DFT results

| Compound | Space group | System | Theory | Remark | Result | experiment |
|---|---|---|---|---|---|---|
| LiLa3Ag4 | Im-3m | - | PBEsol | - | density of states within about 0.4 eV of the Fermi level 0.876 states/eV per atom | - |
| Nb3C2I | P-3m1 | - | PBEsol | - | density of states within about 0.4 eV of the Fermi level 0.466 states/eV per atom | - |
| Si4CGe3 | Amm2 | neutral missing germanium atom (site 2 of 2), 32-atom cell | BLYP | - | density of states within about 0.4 eV of the Fermi level 0.183 states/eV per atom | - |
| Zr2Pt2SiGe3 | Pm | - | PBE | - | density of states within about 0.4 eV of the Fermi level 0.411 states/eV per atom; energy of mixing from ZrPtSi2 and ZrPtGe2 in the Pmn21 structure 12.73 meV/atom | - |
| CsCl-type AlRu | - | substitutional niobium impurity at the aluminum site, 6.25% Nb | r2SCAN | - | density of states within about 0.4 eV of the Fermi level 0.655 states/eV per atom | - |
| Ge4SiC | P3m1 | neutral antisite silicon on the carbon sublattice, 24-atom cell | PBE | - | density of states within about 0.4 eV of the Fermi level 0.113 states/eV per atom | - |
| Ba2TiRuO6 | P4/mmm | substitutional bismuth impurity at the titanium site, 1 in 4 | PBE | - | density of states within about 0.4 eV of the Fermi level 0.312 states/eV per atom; spin polarisation near the Fermi level -20.87 %; net spin moment of the cell 9.108 μB | - |
| B20 AuBe | - | substitutional gallium impurity at the gold site, 1 in 16 | PBEsol | - | density of states within about 0.4 eV of the Fermi level 0.136 states/eV per atom | - |
| MoP | P-6m2 | S substituting for P, 5.56% S | LDA | - | density of states within about 0.4 eV of the Fermi level 0.361 states/eV per atom | - |
| Fe3O4 | F-43m | - | PBE | - | density of states within about 0.4 eV of the Fermi level 0.637 states/eV per atom; spin polarisation near the Fermi level -48.92 %; largest spin moment on one atom 3.932 μB | Fe3O4 (Fd-3m): ordered moment 3.82 μB (single crystal, for Fe, 298 K, A (tetrahedral) site, 1.2% Ti, room temperature uncertain) |
| Ti3Mo3Al11Ga | Cm | close pair | LDA | doubtful: the cells may differ in a second way, such as a distortion that only some of them made, so their differences needn't come from the stated change | density of states within about 0.4 eV of the Fermi level 0.617 states/eV per atom | - |
| Cu3Sn | P63/mmc | substitutional zinc impurity at the tin site, 1 in 6 | PBEsol | - | density of states within about 0.4 eV of the Fermi level 0.284 states/eV per atom | - |
| CuS2 | Pa-3 | - | LDA | - | density of states within about 0.4 eV of the Fermi level 0.477 states/eV per atom | - |
| TiS | P63/mmc | Pb substituting for Ti, 1 in 18 | LDA | - | density of states within about 0.4 eV of the Fermi level 0.613 states/eV per atom | - |
| CoNi2Sn2S2 | C2/m | - | LDA | doubtful: the smearing may have much effect on the result | density of states within about 0.4 eV of the Fermi level 0.636 states/eV per atom; largest spin moment on one atom 0.000 μB | - |
| EuSn3 | P4/mmm | neutral europium self-interstitial, 32-atom cell | r2SCAN | - | density of states within about 0.4 eV of the Fermi level 0.792 states/eV per atom; spin polarisation near the Fermi level 13.37 %; net spin moment of the cell 7.176 μB; largest spin moment on one atom 6.812 μB | - |
| Hf2TiC3 | I4/mmm | substitutional boron impurity at the carbon site (next to 5 Hf and 1 Ti), 1 in 15 | rev-vdW-DF2 | - | density of states within about 0.4 eV of the Fermi level 0.182 states/eV per atom | - |
| WMoAl10 | P312 | substitutional tin impurity at the aluminum site (site 3 of 5), 1 in 30 | PBE | - | density of states within about 0.4 eV of the Fermi level 0.205 states/eV per atom | - |
| PtIn2 | Fm-3m | substitutional magnesium impurity at the indium site, 12.5% Mg | PBE | doubtful: the k-mesh, or the interpolation on it, may be too coarse | density of states within about 0.4 eV of the Fermi level 0.354 states/eV per atom | - |
| FeB-type TiSi | Pnma | Sn substituting for Si, 1 in 16 | PW91 | - | density of states within about 0.4 eV of the Fermi level 0.423 states/eV per atom | - |
| Pt4Ag4Mg3Pb | Pmm2 | - | LDA | - | density of states within about 0.4 eV of the Fermi level 0.369 states/eV per atom | - |
| WSnS3Se | - | isolated sheet | r2SCAN | - | density of states within about 0.4 eV of the Fermi level 0.291 states/eV per atom | - |
| Zr3TiRe8 | P3m1 | - | r2SCAN | - | density of states within about 0.4 eV of the Fermi level 0.908 states/eV per atom; energy of mixing from ZrRe2 and TiRe2 in the P63/mmc structure 4.078 meV/atom | - |
| Ti2IrPdSi4 | Pm | neutral Si interstitial, 32-atom cell | r2SCAN | - | density of states within about 0.4 eV of the Fermi level 0.489 states/eV per atom | - |
| NdRh2Si2 | I4/mmm | - | r2SCAN | - | density of states within about 0.4 eV of the Fermi level 0.421 states/eV per atom | - |
| W2Ti2C3Si | P-3m1 | substitutional niobium impurity at the tungsten site (3-fold site), 25% Nb | PBEsol | - | density of states within about 0.4 eV of the Fermi level 0.380 states/eV per atom | - |
| Re2C | P63/mmc | neutral hydrogen interstitial defect, 24-atom cell | PBE | - | density of states within about 0.4 eV of the Fermi level 0.251 states/eV per atom | - |
| GeSi2C2Sn | P3m1 | - | r²SCAN+rVV10 | - | density of states within about 0.4 eV of the Fermi level 0.090 states/eV per atom | - |
| WTiSe4 | P-6m2 | neutral Se vacancy (next to 3 W), 24-atom cell | PBE | - | density of states within about 0.4 eV of the Fermi level 0.368 states/eV per atom | - |
| HfZr3TiN5 | Imm2 | - | RPBE | - | density of states within about 0.4 eV of the Fermi level 0.378 states/eV per atom; energy of mixing from HfZr4N5 and HfTi4N5 in the Immm structure 19.18 meV/atom | - |
| TaMoS2Te2 | P-6m2 | substitutional antimony impurity at the molybdenum site, 1 in 4 | LDA | doubtful | density of states within about 0.4 eV of the Fermi level 0.582 states/eV per atom | - |
| Ag6InSn | Pmm2 | - | PBE | - | density of states within about 0.4 eV of the Fermi level 0.308 states/eV per atom | - |